DFT results

cubic Cs2AgCeI6 (Fm-3m) by r²SCAN+U -> site moments (Ce) 1.03 μB
cubic MnCoIrSi (F-43m) by r2SCAN -> site moments (Mn) 3.42 μB, site moments (Co) 1.47 μB, site moments (Ir) 0.24 μB